DFT results

Formula; System; Functional; Remark; Result
indium gallium oxide (amorphous, 1 In per 2 Ga); O atom (bonded to 3 Ga at 1.84 to 1.93 Å), quenched, defect-free, sample ID 7; r2SCAN with semicore states; "such values missed their lab check; a learned potential made the glass"; quadrupole coupling C_Q of ¹⁷O 6.69 MHz
indium gallium oxide (amorphous, 1 In per 5 Ga); "O atom (bonded to 2 In and 1 Ga; to 1 In and 2 Ga without the defect; 3.38 Å from the defect) at an O vacancy (charge +2; the missing O was bonded to 2 Ga; nearest metals Ga at 2.7 Å, Ga at 2.7 Å, Ga at 2.9 Å, Ga at 2.9 Å and Ga at 3.4 Å)"; LAK on r2SCAN geometries; "such values missed their lab check; a learned potential made the glass; includes a lasting rearrangement of the glass; the sign means little, as η is near 1"; quadrupole coupling C_Q of ¹⁷O 3.57 MHz
gallium zinc oxide (amorphous, 2 Ga per 1 Zn); "O atom (bonded to 3 Ga; 2.56 Å from the defect) at interstitial H (charge -1; as H on metal; nearest metals Zn at 1.6 Å, Ga at 1.8 Å, Ga at 2.9 Å, Zn at 3.1 Å and Zn at 3.2 Å)"; LAK on r2SCAN geometries; "such values missed their lab check; a learned potential made the glass; usually not the lowest form at this charge"; quadrupole coupling C_Q of ¹⁷O 5.36 MHz
amorphous indium gallium zinc oxide with an atomic ratio of In:Ga:Zn = 2:3:1; "O atom (bonded to 2 In and 1 Zn; to 3 In without the defect; 1.66 Å from the defect) at interstitial H (charge -1; as a hydroxyl; nearest metals Zn at 2.2 Å, In at 2.4 Å, In at 2.6 Å, In at 2.8 Å and Ga at 3.3 Å)"; HSE06 on r2SCAN geometries; "such values missed their lab check; a learned potential made the glass; metals trap two of the electrons, and in HSE06 such forms are almost never as stable as charge +1"; quadrupole coupling C_Q of ¹⁷O 4.53 MHz
gallium zinc oxide (amorphous, 5 Ga per 1 Zn); "O atom (bonded to 3 Ga; 2.64 Å from the defect) at an O vacancy holding one H (charge +1; as H on metal; the missing O was bonded to 3 Ga; nearest metals Ga at 1.7 Å, Ga at 1.8 Å, Ga at 2.6 Å, Ga at 3.3 Å and Ga at 3.4 Å)"; r2SCAN meta-GGA; "such values missed their lab check; a learned potential made the glass; includes a lasting rearrangement of the glass"; "quadrupole coupling C_Q of ¹⁷O 2.95 MHz; field-gradient asymmetry η 0.83"
indium gallium oxide (amorphous, 1 In per 1 Ga); "O atom (bonded to 2 In and 1 Ga; 2.61 Å from the defect) at an O vacancy (charge 0; the missing O was bonded to 1 In and 2 Ga; nearest metals Ga at 1.5 Å, In at 1.6 Å, Ga at 2.6 Å, Ga at 3.3 Å and In at 3.4 Å)"; LAK on r2SCAN geometries; "such values missed their lab check; a learned potential made the glass"; quadrupole coupling C_Q of ¹⁷O 4.23 MHz
indium gallium oxide (amorphous, 3 In per 1 Ga); "O atom (bonded to 3 In; 2.46 Å from the defect) at interstitial H (charge -1; as a hydroxyl; nearest metals In at 2.5 Å, In at 2.5 Å, In at 2.8 Å, In at 3.0 Å and In at 3.3 Å)"; HSE06 on r2SCAN geometries; "such values missed their lab check; a learned potential made the glass; it may ionize in a larger cell; metals trap two of the electrons, and in HSE06 such forms are almost never as stable as charge +1; includes a lasting rearrangement of the glass"; quadrupole coupling C_Q of ¹⁷O 6.23 MHz
gallium zinc oxide (amorphous, 1 Ga per 2 Zn); "O atom (bonded to 2 Ga and 2 Zn; 3.76 Å from the defect) at interstitial H (charge +1; as a hydroxyl; nearest metals Ga at 2.4 Å, Zn at 2.5 Å, Zn at 2.6 Å, Zn at 2.8 Å and Ga at 2.9 Å)"; HSE06 on r2SCAN geometries; "such values missed their lab check; a learned potential made the glass; includes a lasting rearrangement of the glass"; quadrupole coupling C_Q of ¹⁷O -3.64 MHz